DFT results

LaAuBi (P63/mmc), neutral Au vacancy, 36-atom cell, from the pure elements by r²SCAN+rVV10 (remark: doubtful: it includes the strain energy of another functional's geometry) → formation energy 0.90 eV
Cu3TeS3F (R3m), neutral Cu interstitial, 32-atom cell, from the pure elements by r²SCAN (remark: doubtful: it includes the strain energy of another functional's geometry) → formation energy 1.08 eV
Fr2PtH4 (I4/mmm), neutral Fr vacancy, 28-atom cell, from the pure elements by GGA-PBEsol → formation energy 3.59 eV
La2Au6Al (P-3m1), neutral native Au interstitial, supercell size: 27 atoms, reference: pure elements by SevenNet-0 (machine-learned potential) → formation energy 0.45 eV